DFT results

At the r2SCAN+rVV10 level, monolayer MoSe2 on Mg(0001) shows a work of separation without relaxation of 0.433 J m⁻², an interfacial spacing of 2.82 Å, a WF of the contact of 3.96 eV and a change in E_vac after adding the 2D layer of 0.453 eV. At the r2SCAN+rVV10 level, monolayer PtSe2/Au(110) shows a work of separation without relaxation of 0.937 J m⁻², an interfacial spacing of 2.40 Å, a WF of the contact of 5.04 eV and a change in E_vac after adding the 2D layer of -0.194 eV. At the r2SCAN+rVV10 level, monolayer antimonene/Rh(111) (remark: the sheet didn't stay whole) shows a work of separation without relaxation of 2.04 J m⁻², an interfacial spacing of 2.31 Å, a WF of the contact of 5.26 eV and a change in E_vac after adding the 2D layer of -0.762 eV. At the r2SCAN+rVV10 level, monolayer α-In2Se3 (octahedral In down)/NiSi2(111) (remark: the sheet didn't stay whole) shows a work of separation without relaxation of 0.669 J m⁻², an interfacial spacing of 2.51 Å, a WF of the contact of 4.76 eV and a change in E_vac after adding the 2D layer of -0.714 eV. According to r2SCAN+rVV10, monolayer ZrNCl on TaN(110) (remark: the sheet didn't stay whole) has a work of separation without relaxation of 1.72 J m⁻², an interfacial spacing of 2.34 Å, a WF of the contact of 4.39 eV and a change in E_vac after adding the 2D layer of 0.0320 eV. At the r2SCAN+rVV10 level, monolayer ZrS2/In(001) shows a work of separation without relaxation of 0.553 J m⁻², an interfacial spacing of 2.90 Å, a WF of the contact of 4.07 eV and a change in E_vac after adding the 2D layer of 1.20 eV. At the r2SCAN+rVV10 level, monolayer BiOI/As(01-12) shows a work of separation without relaxation of 0.271 J m⁻², an interfacial spacing of 3.51 Å, a WF of the contact of 4.48 eV and a change in E_vac after adding the 2D layer of 0.0648 eV. According to r2SCAN+rVV10, monolayer GeSe/ZrN(100) has a work of separation without relaxation of 1.16 J m⁻², an interfacial spacing of 3.02 Å, a WF of the contact of 2.20 eV and a change in E_vac after adding the 2D layer of 1.47 eV. According to r2SCAN+rVV10, monolayer ZrSe3/NbSe2 has a work of separation without relaxation of 0.289 J m⁻², an interfacial spacing of 3.44 Å, a WF of the contact of 5.75 eV and a change in E_vac after adding the 2D layer of -0.226 eV. According to r2SCAN+rVV10, monolayer MoSi2N4/Co(0001) has a work of separation without relaxation of 0.468 J m⁻², an interfacial spacing of 3.09 Å, a WF of the contact of 5.02 eV and a change in E_vac after adding the 2D layer of -1.14 eV. According to r2SCAN+rVV10, monolayer MoS2/VS2 has a work of separation without relaxation of 0.367 J m⁻², an interfacial spacing of 3.08 Å, a WF of the contact of 5.67 eV and a change in E_vac after adding the 2D layer of -0.114 eV. According to r2SCAN+rVV10, monolayer phosphorene on Co(0001) (remark: the sheet didn't stay whole) has a work of separation without relaxation of 3.44 J m⁻², an interfacial spacing of 1.82 Å, a WF of the contact of 5.06 eV and a change in E_vac after adding the 2D layer of -0.464 eV.